Simulation summary

Crystal, System, Method, Remark, Result
Si(110) slab with H atoms on the remaining surface sites, "band of the antisymmetric Ge-H stretch of GeH3 bonded to Ge (one mode per cell) at the reacting site after the step Ge2H6(g) → GeH3* + GeH3* (at two bonded surface atoms (bare Si and bare Ge)), 1.3 nm² surface cell", rev-vdW-DF2, the product may have lower forms, bond length averaged over the stretching bonds 1.544 Å
hydroxylated m-ZrO₂(001) with 7.5 bridging OH/nm², "band of the Hf-Cl stretch of Cl bonded to Hf (2 modes per cell) at the reacting site after the step O-H* + HfCl4 → O-HfCl3* + HCl, 1.1 nm² surface cell", rev-vdW-DF2, the product may have lower forms, bond length averaged over the stretching bonds 2.401 Å
Ru(0001) (clean), "band of the C-H stretch of CH bonded to two C and Ru (7 modes per cell) at the reacting site after the step RuCp2 → C10H9Ru* + H* (RuCp2 dissociates at a C-H bond of a ring), 1.0 nm² surface cell", r2SCAN+rVV10, the product may have lower forms, bond length averaged over the stretching bonds 1.081 Å; bond-parallel Cartesian force constant k∥ between the two bonded atoms 33.7 eV/Å²
β-Si₃N₄(0001) covered with NH₂ (6.0 nm⁻²) and NH (6.0 nm⁻²), "band of the antisymmetric Hf-N stretch of N bonded to two C and Hf (mixed with the rock of CH3 bonded to N; one mode per cell) at the reacting site after the step N-H* + Hf(NMe2)4 → N-Hf(NMe2)3* + HNMe2, 1.5 nm² surface cell", GGA-PBEsol, the product may have lower forms, bond length averaged over the stretching bonds 2.070 Å
α-cristobalite SiO2(101) with 4.9 single silanols per nm², "band of the Si-O stretch of OH bonded to Si (mixed with the bend of OH bonded to Si; motion of the slab's own bonds; 5 modes per cell) at the reacting site before the step O-H* + Ru(EtCp)(dmpd) → O-Ru(EtCp)* + Hdmpd (dmpd = 2,4-dimethylpentadienyl), 1.6 nm² cell", rev-vdW-DF2, -, bond length averaged over the stretching bonds 1.644 Å
hydroxylated (0001) surface of α-Al₂O₃ at a bridging OH coverage of 15.3 nm⁻², "band of the Al-O stretch of OH bonded to two Al and Ru (2 modes per cell) at the reacting site after the step O-H* + Ru(EtCp)2 → O-Ru(EtCp)* + EtCpH, 1.4 nm² surface cell", r2SCAN+rVV10, the product may have lower forms, bond length averaged over the stretching bonds 1.839 Å; bond-parallel Cartesian force constant k∥ between the two bonded atoms 8.6 eV/Å²
"hydroxylated monoclinic HfO2(-111), with 2.3 terminal OH and 2.3 bridging OH per nm²", "band of the antisymmetric Hf-O stretch of O bonded to three Hf and Mo (one mode per cell) at the reacting site after the step O-MoO2Cl* + H2O → O-MoO2(OH)* + HCl (earlier: MoO2Cl2 binds at O-H and loses Cl as HCl), 1.3 nm² cell", rev-vdW-DF2, the product may have lower forms, bond length averaged over the stretching bonds 2.217 Å
a-InGaZnO₄ with 6.9 surface OH sites per nm², "band of the symmetric W-O stretch of O bonded to Ga and W (mixed with the Ga-O stretch of O bonded to Ga and W; one mode per cell) at the reacting site after the step O-H* + O-WF5* → (O)2WF4* + HF (earlier: WF6 binds at O-H and loses F as HF), 1.2 nm² surface cell", r2SCAN+rVV10, "one small patch, and a learned potential made the glass; the product may have lower forms", bond length averaged over the stretching bonds 1.817 Å; bond-parallel Cartesian force constant k∥ between the two bonded atoms 26.7 eV/Å²; assigned motion's contribution to the vibrational band 57 %